| formula | symmetry | system | functional | remark | result |
|---|---|---|---|---|---|
| MgLaCo2P2 | P-3m1, No. 164 | - | N12 | - | density of states within about 0.2 eV of the Fermi level 0.722 states/eV per atom |
| MoTi3CN | Amm2, No. 38 | - | vdW-DF | - | density of states within about 0.2 eV of the Fermi level 0.603 states/eV per atom |
| YWO4 | Cmmm | -1% biaxial strain in the (001) plane | BEEF-vdW | - | density of states within about 0.2 eV of the Fermi level 0.442 states/eV per atom; energy relative to the unstrained cell 2.544 meV/atom; mean in-plane stress, positive in tension -2.687 GPa |
| K3ZnF6 | P-1, No. 2 | biaxially strained by -3% in the (001) plane | HSE03 | doubtful: a missing or small moment may come from starting with too little spin, or none | density of states within about 0.2 eV of the Fermi level 0.589 states/eV per atom |
| HfPt3 | Pm-3m | on the lattice of TiPt3 | HSE06 | - | density of states within about 0.2 eV of the Fermi level 0.044 states/eV per atom |
| ordered Mg0.5Hg0.5S | Pmmn, No. 59 | - | r2SCAN | - | density of states within about 0.2 eV of the Fermi level 0.060 states/eV per atom |
| Mn2CoSn | F-43m | +2% biaxial strain in the (111) plane | PBEsol | doubtful | density of states within about 0.2 eV of the Fermi level 1.073 states/eV per atom; mean Fermi velocity 1.093 10⁵ m/s; spin polarisation near the Fermi level 74.78 %; largest spin moment on one atom 3.039 μB; energy relative to the unstrained cell 9.955 meV/atom; mean in-plane stress, positive in tension 6.172 GPa |
| Y3Ru2Au | P4/mmm, No. 123 | - | r2SCAN | doubtful | density of states within about 0.2 eV of the Fermi level 0.508 states/eV per atom |
| cubic BaFeO3 | - | biaxially strained by +2.4% in the (111) plane | r2SCAN | - | density of states within about 0.2 eV of the Fermi level 0.131 states/eV per atom; largest spin moment on one atom 3.453 μB; energy relative to the unstrained cell 14.96 meV/atom; mean in-plane stress, positive in tension 7.824 GPa |
| Sc2WC2 | C2/c, No. 15 | - | PBEsol | - | density of states within about 0.2 eV of the Fermi level 0.468 states/eV per atom; shear modulus (Hill average) 111.8 GPa; Young's modulus (Hill average) 272.2 GPa; Poisson's ratio (Hill average) 0.217; longitudinal speed of sound in a polycrystal 6.538 km/s; transverse speed of sound in a polycrystal 3.931 km/s |
| Ti2SnN | R-3m, No. 166 | - | MS-PBEl | - | density of states within about 0.2 eV of the Fermi level 0.742 states/eV per atom; mean Fermi velocity 3.734 10⁵ m/s |
| Li7P | Fm-3m, No. 225 | - | HSE06 | - | density of states within about 0.2 eV of the Fermi level 0.332 states/eV per atom |
| SrZn3Si | I4mm, No. 107 | - | PBEsol+D3(BJ) | doubtful | density of states within about 0.2 eV of the Fermi level 0.298 states/eV per atom |
| ordered Ti0.75Zr0.25C | P-6m2, No. 187 | in the unit cell of Hf3ZrC4 | HSE12+SOC | - | density of states within about 0.2 eV of the Fermi level 0.192 states/eV per atom |
| La2Rh4NiPdB2 | I4/mmm, No. 139 | - | r2SCAN | - | density of states within about 0.2 eV of the Fermi level 0.163 states/eV per atom |
| ScTiB4 | Immm | - | HSE06 | - | density of states within about 0.2 eV of the Fermi level 0.170 states/eV per atom |